Formula	Case	Theory	Remark	Areal density of Sc(film)–Co(electrode) contacts [per nm²]	Shortest Sc(film)–Co(electrode) distance [Å]	Average contact length d_avg from scandium in the film to cobalt in the electrode [Å]	Areal density of Ga(film)–Co(electrode) contacts [per nm²]	Shortest Ga(film)–Co(electrode) distance [Å]	Average contact length d_avg from gallium in the film to cobalt in the electrode [Å]
wurtzite Ga₀.₆₇Sc₀.₃₃N(0001) thin film sandwiched between CoAl(110) electrodes under short-circuit conditions	8 cation planes thick, ordered alloy with zigzag chains of the rarer cation, CsCl-type CoAl strained to fit the film, abrupt single-domain model, at the interface that the polarization points away from	r2SCAN+rVV10	not checked against measurements; the electrode is strained by up to 6.6%	7.0	2.62	3.01	4.7	2.65	2.74